Compound; Space group; Method; Result
hexagonal Mg₅Au₃In; P6₃/mcm; r²SCAN; "Mg–Au nearest-neighbor distance 2.67 Å; smallest indium–indium separation d_min 2.96 Å; smallest magnesium–magnesium separation d_min 2.96 Å"
CuCoCrO4; P4122; r2SCAN+U; "Co–O nearest-neighbor distance 1.92 Å; Cu–O nearest-neighbor distance 1.93 Å; Cr–O nearest-neighbor distance 1.97 Å"
orthorhombic Zr₄Ru₃Ir; Pmmm; r²SCAN; "Zr–Ru nearest-neighbor distance 2.81 Å; Zr–Ir nearest-neighbor distance 2.83 Å"
SrLa4; I4/mmm; r²SCAN; "smallest lanthanum–lanthanum separation d_min 3.75 Å; smallest strontium–strontium separation d_min 3.86 Å"
tetragonal copper bismuth oxide; I4cm; r²SCAN; "Cu–O nearest-neighbor distance 1.93 Å; Bi–O nearest-neighbor distance 2.20 Å"
Sr3LaY2Te6; C2/m; r2SCAN+rVV10; "Y–Te nearest-neighbor distance 3.12 Å; La–Te nearest-neighbor distance 3.22 Å; Sr–Te nearest-neighbor distance 3.22 Å"
V5Fe6Sn; Immm; r²SCAN; "V–Fe nearest-neighbor distance 2.45 Å; Fe–Sn nearest-neighbor distance 2.67 Å"
monoclinic K₄AmO₄; C2/m; r²SCAN; "Am–O nearest-neighbor distance 2.18 Å; K–O nearest-neighbor distance 2.56 Å"
trigonal Tl₃Cu₂PdBr₈; P3̄m1; r2SCAN+U+rVV10; "Cu–Br nearest-neighbor distance 2.28 Å; Pd–Br nearest-neighbor distance 2.58 Å; Tl–Br nearest-neighbor distance 3.08 Å"
tetragonal gadolinium tetraboride; P4/mbm; r²SCAN; "smallest boron–boron separation d_min 1.65 Å; Gd–B nearest-neighbor distance 2.74 Å"
tetragonal Rh₂CuIn; P4/mmm; r²SCAN; "Rh–Cu nearest-neighbor distance 2.60 Å; Rh–In nearest-neighbor distance 2.74 Å"
Hg2TeBr3; P21/c; r2SCAN+rVV10; "Hg–Br nearest-neighbor distance 2.58 Å; Hg–Te nearest-neighbor distance 2.69 Å"
triclinic C₁₂H₁₀N₂O₄S; P1̄; r2SCAN+rVV10; "H–N nearest-neighbor distance 1.02 Å; C–H nearest-neighbor distance 1.08 Å; O–N nearest-neighbor distance 1.22 Å; smallest carbon–carbon separation d_min 1.38 Å; O–S nearest-neighbor distance 1.43 Å"
hexagonal Sc₂AsP; P6₃/mmc; r²SCAN; "Sc–P nearest-neighbor distance 2.66 Å; Sc–As nearest-neighbor distance 2.76 Å"
Y4BiPTe2; P2/m; r2SCAN+rVV10; "Y–P nearest-neighbor distance 2.82 Å; Y–Bi nearest-neighbor distance 3.03 Å; Y–Te nearest-neighbor distance 3.05 Å"
hexagonal Zr₂Mn₃Si; P6₃/mmc; r²SCAN; "Mn–Si nearest-neighbor distance 2.56 Å; Zr–Mn nearest-neighbor distance 2.91 Å"
orthorhombic Ti₆Co₂Zn; Immm; r²SCAN; "Ti–Co nearest-neighbor distance 2.30 Å; Ti–Zn nearest-neighbor distance 2.64 Å"
cubic Sc₂NiGa; Fm3̄m; r²SCAN; "Sc–Ga nearest-neighbor distance 2.82 Å; Sc–Ni nearest-neighbor distance 2.82 Å"
rock-salt potassium bromide; Fm3̄m; r2SCAN+rVV10; K–Br nearest-neighbor distance 3.27 Å
cubic CaRh₂O₄; Fd3̄m; r²SCAN; "Rh–O nearest-neighbor distance 2.06 Å; Ca–O nearest-neighbor distance 2.21 Å"
Cs2SrSn2Se4; C2/m; r2SCAN+rVV10; "Sn–Se nearest-neighbor distance 2.62 Å; Sr–Se nearest-neighbor distance 3.07 Å; Cs–Se nearest-neighbor distance 3.54 Å"
triclinic Pd₂PtSn₈; P1̄; r²SCAN; "Pt–Sn nearest-neighbor distance 2.66 Å; Pd–Sn nearest-neighbor distance 2.69 Å"
triclinic CH₅SeSBr₃; P1; r2SCAN+rVV10; "C–H nearest-neighbor distance 1.09 Å; H–S nearest-neighbor distance 1.38 Å; H–Br nearest-neighbor distance 2.29 Å; Se–Br nearest-neighbor distance 2.42 Å"
C13H13BrN2O5; P21; r2SCAN+rVV10; "H–N nearest-neighbor distance 1.01 Å; C–H nearest-neighbor distance 1.08 Å; O–N nearest-neighbor distance 1.22 Å; C–O nearest-neighbor distance 1.24 Å; C–N nearest-neighbor distance 1.34 Å; smallest carbon–carbon separation d_min 1.38 Å"
monoclinic PuI₂Cl₆; C2/c; r2SCAN+rVV10; "Pu–Cl nearest-neighbor distance 2.48 Å; I–Cl nearest-neighbor distance 2.55 Å"
orthorhombic silver indium sulfide; Pmn2₁; r2SCAN+rVV10; "In–S nearest-neighbor distance 2.37 Å; Ag–S nearest-neighbor distance 2.49 Å"
Ag2BiGeTe4; I-42m; r2SCAN+rVV10; "Ge–Te nearest-neighbor distance 2.63 Å; Ag–Te nearest-neighbor distance 2.79 Å; Bi–Te nearest-neighbor distance 3.06 Å"
monoclinic Sr₄IrGa; C2/c; r²SCAN; "Sr–Ir nearest-neighbor distance 3.02 Å; Sr–Ga nearest-neighbor distance 3.35 Å"
triclinic C₈H₈O₃; P1̄; r2SCAN+rVV10; "H–O nearest-neighbor distance 0.99 Å; C–H nearest-neighbor distance 1.08 Å; C–O nearest-neighbor distance 1.26 Å; smallest carbon–carbon separation d_min 1.38 Å"
orthorhombic YCoGa₂; Pnma; r²SCAN; "Co–Ga nearest-neighbor distance 2.45 Å; Y–Co nearest-neighbor distance 2.90 Å"
C8H20N6NiS2; P-1; r2SCAN+rVV10; "N–H nearest-neighbor distance 1.03 Å; C–H nearest-neighbor distance 1.09 Å; C–N nearest-neighbor distance 1.30 Å; smallest nitrogen–nitrogen separation d_min 1.45 Å; C–S nearest-neighbor distance 1.74 Å; Ni–N nearest-neighbor distance 1.96 Å"
orthorhombic YPd₂Sn₄; Pnma; r²SCAN; "Pd–Sn nearest-neighbor distance 2.71 Å; Y–Sn nearest-neighbor distance 3.17 Å"